AsPSnZn (I2₁2₁2₁), +2.4% [100] uniaxial strain by DFT (r2SCAN) → direction-averaged hole mass mh (harmonic mean) 0.120 mₑ, energy relative to the unstrained structure 2.930 meV atom⁻¹, uniaxial tensile stress (negative in compression) 1.706 GPa
hexagonal lanthanum oxide by DFT-PBEsol → G_Hill 43.65 GPa, E_VRH 117.2 GPa, elastic tensor component C11 215.9 GPa, elastic tensor component C12 130.7 GPa, elastic tensor component C13 86.37 GPa